- PtAl2 (Fm-3m), Mn on Pt's site, rich limits set by the pure elements or spontaneous vacancies, ignoring other compounds: optB86b-vdW on r2SCAN geometries (remark: not checked against measurements) solution energy of Mn under Pt-rich conditions, relative to bulk Mn 3.23 eV, solution energy of Mn under Al-rich conditions, relative to bulk Mn 0.58 eV
- wurtzite gallium nitride (P6_3mc), complex of the N vacancy and Cd at the Ga position, charge +2, atom: N with 3 Ga at 1.89 to 1.93 Å and 1 Cd at 2.14 Å, 2.1 Å from the defect: PBEsol ΔSCF on r2SCAN geometries (remark: such values missed their lab check) N 1s core-level shift relative to the perfect crystal 0.22 eV
- 4H-SiC (P63mc), Al on Si's site next to Al on Si's site, on the hexagonal site of Si and the hexagonal site of Si, net spin 1 μB at charge -1 and 0 μB at charge -2: r²SCAN (remark: the pair isn't bound at some charges; from an extrapolated curve; such barriers missed their lab check, and real ones can be far lower) height of the crossing point above the initial-state minimum in the configuration coordinate diagram, hole capture at q = -2 0.35 eV
- silver interstitial in amorphous Ta2O5, charge state +1, EF at midgap, averaged over the lowest-energy site of each cell: HSE06 on r2SCAN geometries (remark: not checked against measurements; a learned potential made the glass; the glass settled further in some cells) solution energy relative to a free silver atom -2.31 eV
- ordered In0.25Al0.75P (P-43m), Se at the P position, ordered alloy: r2SCAN with HSE06 band edges + a hydrogenic model with r2SCAN's band mass (remark: the host's gap may be too narrow; this method missed its lab check) (+1/0) donor level above the valence band 2.32 eV, (+1/0) donor level below the conduction band 0.08 eV
- shorted metal-ferroelectric-metal structure of Pca2_1 Hf0.5Zr0.5O2(001) with Ti-terminated TiN(111) as top and bottom electrodes, 8 cation planes thick, ordered alloy, rock-salt TiN strained to the film, abrupt single-domain model, polarization relative to cubic fluorite, Al in place of the metal of the electrode's first plane at the top interface, polarized toward the top interface: PBEsol on r2SCAN+rVV10 geometries (remark: the same calculation in HSE06 missed its lab check; electrons in the film probably pin an interface's barrier; the film became distorted at an interface) conduction-band offset from the electrode Fermi level (P away from the interface) 0.83 eV, electron injection barrier at the electrode to which the polarization points 0.23 eV, hole barrier height for polarization directed away from the interface 3.20 eV, Φp (P pointing toward the interface) 3.80 eV
- reaction Ti(N(CH3)2)3(Cp)* → Ti(N(CH3)2)3* + (Cp)* on Si-terminated C54-TiSi2(111) precovered with 8.8 Si per nm², lateral cell area: 1.82 nm²: harmonic transition-state theory on optB88-vdW//rev-vdW-DF2 (remark: the same calculation in rev-vdW-DF2 missed its lab check on clean surfaces' barriers; the search may have missed a lower arrangement of the layer; may be too fast, as any rise to the separated fragments isn't counted) log10(k1/s⁻¹), forward step, T = 200 °C 1.6, log10(k1/s⁻¹), forward step, T = 300 °C 3.9, log10(k1/s⁻¹), forward step, T = 400 °C 5.4, log10 of the reactive sticking probability at 300 °C -3.6
- polar orthorhombic (Pca21) ZrO2 with Ca on 6.25% of the cation sites and Nb on 12.5% of the cation sites, stress-free, one quasi-random Zr26Nb4Ca2O64 cell, uniform polarization reversal with oxygen crossing the cation planes, through Pbcm: GGA-PBEsol (remark: not checked against measurements) ferroelectric switching barrier 123.7 meV per formula unit, energy difference between the reversed and initial states at fixed dopant positions 3.4 meV per formula unit, Ps = ΔP/2 along the c axis 68.3 μC/cm2
- B_Si near the nitrided SiO2/4H-SiC(11-20) heterointerface, 1.9 Å on the 4H-SiC side of interface 1: TASK (remark: one site in one model; the same calculation in HSE06 missed its lab check) 0/-1 CTL referenced to the 4H-SiC VBM 0.35 eV
- hydroxylated α-cristobalite SiO2(101) with 4.9 single silanols per nm², reaction O-Mn(EtCp)* + H2S → O-Mn(SH)* + EtCpH (co-reactant's ligand exchange; following O-H* + Mn(EtCp)2 → O-Mn(EtCp)* + EtCpH; the grafted Mn is bonded to one O and one OH of the surface), lateral cell area of 1.63 nm²: rev-vdW-DF2//r2SCAN+rVV10 (remark: not checked against measurements) reactant adsorption energy (negative if bound) -0.48 eV, reaction energy after desorption of the gaseous product, relative to the separated reactants 0.18 eV, reaction energy for the lowest-energy site found, between separated reactants and separated products 0.02 eV, energy of the adsorbed products relative to the separated reactants, before desorption -0.57 eV, desorption energy of the gaseous product 0.75 eV
- fluorinated monoclinic HfO2(-111), with 18.3 F per nm², surface F atom (bonded to Hf, and to Al of the adsorbate; 0.4 Å below the adsorbate-free surface's top heavy atom) beside reacted AlHMe2 (split into CH3Al (on F) and CH4 (with no bond to the surface)), coverage 0.76 per nm²: r2SCAN on r2SCAN+rVV10 geometries (remark: the surface is metastable, as it has a lower form; other products may be lower) ground-state q_Bader(F) -0.84 e
- bare MgO(100), Hf atom (bonded to 4 N, and to O of the surface) of intact adsorbed Hf(NEtMe)4, coverage 0.71 per nm²: PBEsol ΔSCF on r2SCAN+rVV10 geometries (remark: not checked against measurements; less sure for a transition metal in a compound) Hf 4f7/2 binding energy shift relative to Hf bonded to 4 N in gas-phase Hf(NEtMe)4 -0.05 eV
- bare, unpassivated (10-10) AlN, C atom (in C8H24N4Ta; bonded to 3 H and N; C-N 1.48 Å; one of 6 alike) of reacted Ta(NMe2)5 (split into C8H24N4Ta (on Al and N) and C2H6N (on Al)), 0.59 nm⁻² coverage: PBEsol ΔSCF on r2SCAN+rVV10 geometries (remark: not checked against measurements; other products may be lower) C 1s core-level shift referenced to C with 3 H neighbours and one N neighbour in Ta(NMe2)5 vapour 0.47 eV
- Al(CH3CH(CH2)CH3)2 adsorbed on Al/Cu-terminated η2-CuAl(001) (axes b < c < a): r2SCAN+rVV10//rev-vdW-DF2 (remark: the same calculation in rev-vdW-DF2 missed its lab check) formation energy relative to Al(s), CH4(g) and H2(g) 4.61 eV
- single aluminum adatom on aluminum (111) with tungsten on a quarter of the top-layer lattice sites: transition-state theory on PBEsol with r2SCAN+rVV10's prefactor (remark: not checked against measurements; the added element's arrangement is assumed) single-path hopping rate in the most favorable direction at 25 °C 20 s⁻¹, single-path hopping rate in the most favorable direction at 100 °C 3700 s⁻¹, single-path hopping rate in the most favorable direction at 250 °C 1.4e+06 s⁻¹, single-path hopping rate in the most favorable direction at 400 °C 3.9e+07 s⁻¹
- amorphous TiB2 with one Ti atom replaced by P, mean of the per-site values: PBEsol on r2SCAN geometries (remark: not checked against measurements; a learned potential made the glass; some hops differ from the host atom's; only 2 sites gave a value; sites were chosen for an easy hop of the host's atom) binding energy of the solute–V_Ti pair at neighbouring sites (positive = bound) 0.13 eV
- interstitial B hopping along the Σ3 (112)[1-10] symmetric tilt grain boundary in RhAl with the CsCl structure: GGA-PBEsol (remark: not checked against measurements) E_segr vs the same defect in bulk RhAl (<0 = bound) -2.22 eV
- silicon (Fd-3m), substitutional Rh on the Si site at the 90° Shockley partial dislocation, Burgers vector 1/6⟨112⟩, line along ⟨110⟩, glide plane (111), core structure: glide set, with the single-period reconstruction, one defect per 15.4 Å of line: dielectric-dependent r2SCAN hybrid on r2SCAN geometries (remark: the same calculation in r2SCAN missed its lab check) defect–dislocation interaction energy at EF = Eg/2 above the VBM, attraction counted as positive, charge -1 at the core and +1 in bulk 1.39 eV
- orthorhombic Pca2_1 ZrO2 with Y and Gd on 3.12% and 3.12% of the cation sites and compensating V_O on 1.56% of the O sites, no applied stress, Zr30YGdO63 quasirandom supercell (one configuration), homogeneous reversal via polar-spacer layer interchange: r2SCAN+rVV10 (remark: 4f levels left out) V/N_cation at the transition state 34.29 Å³, computed energy band gap (at the transition state) 3.99 eV
- cubic lanthanum oxide, B at the O position: DD-RSH-CAM (remark: r2SCAN misplaces the host's 4f levels; a charge may not be stable; the host's gap may be too wide) (-1/-2) double acceptor level above the valence band 5.72 eV, (-1/-2) double acceptor level below the conduction band 0.50 eV, (-2/-3) triple acceptor level above the valence band 5.73 eV, (-2/-3) triple acceptor level below the conduction band 0.49 eV
- InP (F-43m) with Sc on 3.12% of the In sites (6.1×10²⁰ cm⁻³), periodic array of neutral dopants, at the undoped r2SCAN+rVV10 lattice, no spin-orbit coupling: LAK on r2SCAN geometries (remark: not checked against measurements) number of free carriers per dopant atom in the host bands 0.00
- added chlorine atom in amorphous TiN, one cell, lowest-energy site, 5 × Ti at 2.34, 2.59, 2.66, 2.74, 2.75 Å, zero-point energy not included: r²SCAN (remark: not checked against measurements; the glass itself settled at a site, which makes this unsure; a site's energy may be too low, if the glass itself settled; a most stable site has a host atom moved to another place, and a lower one may have been missed; a learned potential made the glass) E_sol (most stable site, per atom, vs. Cl2 gas) -2.19 eV
- initially bare α-Al2O3(0001), after replacing 5.1 O per nm² by S, reaction O(surface) + 1/2 S2(g) → S(surface) + 1/2 O2(g), A = 1.37 nm² per surface cell: HSE06//r2SCAN+rVV10 (remark: not checked against measurements; a rebuilt layer, which a real surface needn't reach) mean reaction energy between zero coverage and this coverage 2.21 eV
- AlSc (Pm-3m), Co at the Sc position, Δμi ≤ 0 and vacancy E_f ≥ 0 as the only bounds on the rich limits, no limits from other compounds: optB86b-vdW on r2SCAN geometries (remark: not checked against measurements; may not be converged with the cell's size) solution energy of Co under Sc-rich conditions, relative to bulk Co 0.86 eV, solution energy of Co under Al-rich conditions, relative to bulk Co -0.09 eV